| compound | space group | system | theory | remark | result |
|---|---|---|---|---|---|
| Lu₂AlSi₂ | Immm | on the lattice of Hf2AlSi2 | WC | - | density of states within about 0.2 eV of the Fermi energy 0.428 states/eV per atom |
| Ta2V | P4/nmm | on the lattice of Ta2Mo | GGA-PBEsol | without LO-TO splitting | highest optical phonon frequency at Γ 210 cm^-1 |